Computed values

Within MACE-MPA-0 (machine-learned potential), ordered Sr0.5Ca1.5Bi3 (space group C2) is found to have a polycrystalline shear wave velocity of 1.407 km s⁻¹ and an elastic Debye temperature θ_D of 144.2 K.

Within DFT (PBEsol), Sr3ZnIn2 (space group P4/mmm) (constrained to the Sr3MgIn2 lattice) is found to have a density of states N(E) averaged over approximately E_F ± 0.2 eV of 0.663 states/eV per atom, a free-carrier plasma energy averaged over all directions of 4.657 eV, an ab-plane unscreened plasma frequency of 4.711 eV, a Drude ħω_p (c-axis component) of 4.549 eV, a direction-averaged resistivity scaling figure of merit (ρ_0λ) of 15.42 10⁻¹⁶ Ω m² and an in-plane ρ_0 × λ (⊥ c) of 14.98 10⁻¹⁶ Ω m².

Within DFT (PBEsol), NbV3O10 (space group Pm) (remark: doubtful: it includes the strain energy of another functional's geometry) is found to have a ΔH_mix relative to V2O5 (Pmmn) and Nb2O5 (Pmmn) of 15.47 meV/atom.

Within r2SCAN+D3(BJ), ordered PtSSe0.5Te0.5 (space group P1) is found to have a unit-cell parameter a of 3.734 angstrom, a length of lattice vector b of 6.256 angstrom, a lattice constant c of 6.273 angstrom, a mass density of 9.044 g/cm3, an average nearest-neighbor distance ⟨d_NN⟩ of 2.480 angstrom and an average distance between Pt and its 6 nearest neighbours of 2.506 angstrom.